Simulation summary

[SCAN+rVV10] tetragonal CdInGa₄ in No. 119 (remark: doubtful: it includes the strain energy of another functional's geometry): enthalpy of mixing ΔH_mix from the Fd3̄m end members InGa₂ and CdGa₂ = -19.86 meV per atom